First-principles data

r2SCAN molecular dynamics run on pristine Si(100) in the p(2×2) buckled-dimer reconstruction after an uptake of 13.5 F atoms nm⁻², recoil ejection of F from the surface, 7.563 eV primary knock-on atom F in the topmost position, 1 F–Si bond to the slab, directed along the normal toward vacuum, 1.18 nm² cell, 0 K, one simulation finished: magnetic moment within the F's atomic spheres (at 6.35 fs) = 0.00 μB, magnetic moment within the F's atomic spheres (at 13.66 fs) = 0.00 μB, magnetic moment within the F's atomic spheres (at 22.48 fs) = 0.00 μB, magnetic moment within the F's atomic spheres (at 33.31 fs) = 0.43 μB, magnetic moment within the F's atomic spheres (at 46.34 fs) = 0.54 μB, magnetic moment within the F's atomic spheres (at 61.37 fs) = 0.58 μB
r2SCAN molecular dynamics run on fluorinated monoclinic HfO2(001), with 7.6 bridging F per nm², recoil ejection of F from the surface, kick 25° from the outward normal at a random open azimuth to the F atom, which has 2 F-Hf bonds to the surface and is outermost, 1.06 nm² cell at 0 K, one trajectory after a recoil of 9.732 eV (remark: the fragment may still share charge with the slab where its flight was stopped) finished: magnetic moment within the F's atomic spheres (at 6.46 fs) = 0.00 μB, magnetic moment within the F's atomic spheres (at 12.52 fs) = 0.00 μB, magnetic moment within the F's atomic spheres (at 19.29 fs) = 0.00 μB, magnetic moment within the F's atomic spheres (at 28.14 fs) = 0.00 μB, magnetic moment within the F's atomic spheres (at 37.97 fs) = 0.00 μB, magnetic moment within the F's atomic spheres (at 47.07 fs) = 0.28 μB